Simulation summary

[PBEsol] Mg3CdSc6Ag2 (I4mm): density of states within about 0.4 eV of the Fermi level = 1.050 states/eV per atom, shear modulus (Hill average) = 33.12 GPa, Young's modulus (Hill average) = 84.78 GPa, highest zone-centre vibration of the computed cell = 264.1 cm⁻¹, energy of mixing from Mg2Sc3Ag and Cd2Sc3Ag in the P4/mmm structure = -3.044 meV/atom, Poisson's ratio (Hill average) = 0.280
[HSE06] YPtPdIn (F-43m), (110) surface, 11.8 Å film: density of states within about 0.2 eV of the Fermi level = 0.450 states/eV per atom
[PBEsol] orthorhombic Y2Pt (Pnma, orthorhombic), Pd(Pt) center, 1-in-8 replacement: substitution energy = 0.9 eV
[HSEsol] rhombohedral Ba4TaRu3O12 (R-3m, rhombohedral), neutral Vac(O) center (next to 2 Ru), periodic cell with 40 atoms: net spin moment of the cell = 6 μB, largest spin moment on one atom = 1.381 μB
[LDA] tetragonal MoOBr4 (I4, tetragonal), neutral Br(i) center, periodic cell with 30 atoms (remark: doubtful: the run may have ended in a false, metastable or unconverged electronic or spin state): net spin moment of the cell = 0.000 μB, largest spin moment on one atom = 0.002 μB
[r2SCAN] Ba2Pt3Zn6 (P-62m), (10-10) surface, 20.3 Å film: surface energy = 0.7 J/m²
[r²SCAN+SOC] CaZn2Ga3 (P6/mmm), Al substituting for Zn, 1 in 12: density of states within about 0.4 eV of the Fermi level = 0.318 states/eV per atom
[HSE06] VNi3, (10-10) film, about 8 Å thick, with Pd for the outermost Ni: density of states within about 0.2 eV of the Fermi level = 0.430 states/eV per atom